Calculated properties

When a Si dangling bond (backed by three C) with added F near the interface of SiO2 on 4H-SiC(11-20) (0.8 Å into the 4H-SiC from interface 2) is calculated with hybrid DFT (HSE06) (remark: one site in one model; the site was built around H, so may be tight; a lower structure may be missing; not checked against measurements), the detachment energy of fluorine as a free atom, with the charge state staying at 0 is 5.85 eV, the F binding energy Eb (vs. free atom, positive = bound, EF at the 4H-SiC VBM) is 4.16 eV, the E_bind(F) (isolated-atom reference, exothermic positive, EF at midgap of 4H-SiC) is 5.73 eV and the binding energy with respect to free atomic fluorine for a Fermi level at the 4H-SiC conduction-band edge (positive means favourable) is 5.66 eV.
We ran ωB97M-V//ωB97X-D3(BJ) on gaseous Bi(OMe)2 (name: dimethoxobismuth) (remark: not checked against measurements) and found that its vertical IP is 7.66 eV, its adiabatic ionisation potential (AIP) is 7.19 eV, its vertical EA is 1.24 eV, its EA (adiabatic) is 1.55 eV and its VDE (anion) is 1.65 eV.
We ran DFT (r2SCAN) on interstitial F in amorphous Ga-Zn oxide (Ga:Zn = 5:1) (charge -1, as a fluoride ion, with F bonded to Ga at 1.96 Å, Ga at 2.00 Å) (remark: a learned potential made the glass) and found that its highest harmonic frequency from a partial Hessian of the defect atoms only is 374 1/cm and its QTAIM charge of that F atom is -0.79 e.
When the reaction Fe* + CO(g) → Fe(CO)* at a top Fe atom (originally bonded to 5 Cl) on FeCl2(10-14) surface (lateral cell area of 1.50 nm²) is calculated with r2SCAN+rVV10 (remark: not checked against measurements; another spin state is close in energy), the ΔE of ligand uptake is -0.61 eV.
We ran ωB97M-V//r2SCAN+rVV10 on the reaction PH3(g) → PH2* + H* (dissociative adsorption; PH2 goes to the Ga atom and H to the As atom) at two bonded surface atoms (bare Ga and bare As) on clean In0.5Ga0.5As(110) (1.46 nm² cell) (remark: not checked against measurements; one random arrangement of the alloy) and found that its adsorption energy before reaction (negative if bound) is -0.72 eV and its energy change on going from the separated reactants to the product is -0.50 eV.
We ran DFT (r2SCAN) on P42/nmc tetragonal Hf0.5Zr0.5O2 containing 12.5% aluminum and 12.5% tantalum on the metal sites (cell and ions relaxed to zero stress, single Hf12Zr12Al4Ta4O64 SQS cell) (remark: the same calculation in r2SCAN+rVV10 missed its lab check; the tetragonal cell is distorted, and is tetragonal only on average) and found that its energy referenced to the polar Pca21 structure is -7.7 meV per formula unit.
When gaseous LaH2(NH2) (name: amidodihydridolanthanum) is calculated with ωB97X-D3(BJ), the zero-point energy is 0.877 eV, the lowest harmonic vibrational frequency is 162 1/cm and the highest vibrational frequency in the harmonic approximation is 3608 1/cm.
When a Zn atom (bonded to 4 O; 2.37 Å from the defect) at interstitial H (charge -1; as a hydroxyl; nearest metals Zn at 2.4 Å, Zn at 2.6 Å, Ga at 2.7 Å, In at 2.8 Å and In at 2.8 Å) in amorphous 4:2:3 indium-gallium-zinc oxide is calculated with DFT (r2SCAN) (remark: not checked against measurements; a learned potential made the glass; metals trap two of the electrons, and in HSE06 such forms are almost never as stable as charge +1; without the cell's charged background, about 0.2 eV higher per unit of positive charge; with the core hole its sign may differ), the Zn 1s binding energy shift in the initial-state approximation, relative to the Zn mean in the pristine film is 0.10 eV and the change in the atom's initial-state Zn 1s binding energy on introducing the defect is -0.56 eV.
We ran DFT-PBEsol on adsorbed Nb cluster of size n = 4 on Cu(111) (best structure from the search, no reaction with the substrate) (remark: the same calculation in r2SCAN+rVV10 missed its lab check; the program warned about an electronic state) and found that its per-atom atomization energy of the supported cluster, to free atoms and the bare surface is 6.10 eV.
When scission of surface-bound SiH2(CH3)2 into surface-bound SiH2CH3 and CH3 on Ru(0001) is calculated with optB88-vdW//rev-vdW-DF2 (remark: the same calculation in rev-vdW-DF2 missed its lab check; it probably has a faster way to split; only an estimate, as no saddle converged; a reactant or product has no intact minimum), the apparent activation energy relative to the gas-phase reactant is -1.86 eV.
When an O atom (in C4H8O; bonded to C, and to Si of the surface) of reacted butanal (turned into C5H11O (with CH3 from the slab, on Si)) on am-SiO2 with a surface concentration of 4.1 Si-CH3 moieties per nm² (at a coverage of 0.69/nm²) is calculated with r2SCAN ΔSCF on r2SCAN+rVV10 geometries (remark: not checked against measurements; one small patch, and a learned potential made the glass; other products may be lower), the core-level O 1s binding-energy shift (relative to O bonded to C in gaseous butanal) is -1.47 eV, the initial-state part of the O 1s shift (relative to O bonded to C in gaseous butanal) is -0.26 eV and the final-state (screening) part of the O 1s shift (relative to O bonded to C in gaseous butanal) is -1.21 eV.
We ran DFT (r2SCAN) on a Ga atom (bonded to 4 O; 3.91 Å from the defect) at interstitial H (charge +1; as a hydroxyl; nearest metals Ga at 2.4 Å, Ga at 2.5 Å, Ga at 2.6 Å, Ga at 2.7 Å and Ga at 3.2 Å) in amorphous-phase Ga2O3 (remark: not checked against measurements; a learned potential made the glass; without the cell's charged background, about 0.2 eV higher per unit of positive charge; with the core hole its sign may differ) and found that its Ga 1s binding energy shift in the initial-state approximation, relative to the Ga mean in the pristine film is 0.43 eV and its change in the atom's initial-state Ga 1s binding energy on introducing the defect is 0.08 eV.